Computed values

- isolated slab with 6 metal-atom layers built from bulk P21/c ZrO2 in the (-111) orientation, unpassivated, 44 Å² cell containing 2 Y_Zr and 1 oxygen vacancy, dopants in the second cation layer from the surface: PBEsol on r²SCAN+rVV10 geometries (remark: not checked against measurements) solution energy relative to bixbyite Y2O3 and monoclinic ZrO2 0.392 eV per Y, dopant-induced shift in the vacuum-level step ΔE_vac (dopant side minus far side) -0.47 eV
- a free-standing (101) film of 6 cation layers cut from tetragonal (P42/nmc) Hf0.5Zr0.5O2, indexed on a 3.6 × 3.6 × 5.2 Å cell, Hf and Zr in alternate planes, bare, doped with 2 Y for Hf and 1 O vacancy per 45 Å² cell, dopants in the middle layers: one-shot HSE06 on r²SCAN+rVV10 orbitals and geometries (remark: not checked against measurements; the doped film is only metastable) solution energy relative to bixbyite Y2O3 and monoclinic HfO2 -0.228 eV per Y